baddeleyite (zirconium dioxide), complex formed by zirconium-site titanium and a missing oxygen atom, charge 0, spin 1, on the O site with 3 Zr at a mean 2.09 Å, about C1 symmetry, nucleus: O with 2 Zr at 2.03 to 2.09 Å and 1 Ti at 2.04 Å, 2.04 Å from the atom with the most spin | HSE06 | net p-electron spin within the atom's projector augmented-wave sphere -0.011 electrons
α-gallium(III) nitride, complex formed by gallium-site calcium and a missing nitrogen atom, charge +1, spin 1/2, about Cs symmetry, nucleus: N with 4 Ga at 1.90 to 1.97 Å, 1.9 Å from the atom with the most spin, mean of 2 alike | HSE06 | net p-electron spin within the atom's projector augmented-wave sphere 0.021 electrons
alpha-aluminum oxide [R-3c, No. 167], complex formed by oxygen-site carbon and aluminum-site gallium, charge -1, spin 1/2, about C1 symmetry, nucleus: O with 4 Al at 1.86 to 1.94 Å, 2.87 Å from the atom with the most spin | HSE06 | net p-electron spin within the atom's projector augmented-wave sphere 0.010 electrons
β-gallium(III) oxide [C2/m, No. 12], complex formed by gallium-site beryllium and gallium-site lithium, charge 0, spin 1/2, on the Ga site with 4 O at a mean 1.84 Å and the Ga site with 4 O at a mean 1.84 Å, about C1 symmetry, nucleus: O with 1 Be at 1.65 Å and 2 Ga at 1.86 to 2.06 Å, 2.32 Å from the atom with the most spin | HSE06 | net p-electron spin within the atom's projector augmented-wave sphere 0.276 electrons
magnesia (MgO) [Fm-3m, No. 225], complex formed by magnesium-site lithium and hydrogen in an interstitial position, charge -1, spin 1/2, about C3v symmetry, nucleus: O with 1 H at 1.90 Å and 5 Mg at 1.98 to 2.14 Å, 1.9 Å from the atom with the most spin, mean of 3 alike | HSE06 (remark: this charge is never the stable one) | net p-electron spin within the atom's projector augmented-wave sphere 0.105 electrons